- PdAg (P-6m2), neutral Ag-on-Pd antisite, 36-atom cell, Pd-rich: DFT-HSE06 (remark: doubtful: it includes the strain energy of another functional's geometry) formation enthalpy 0.24 eV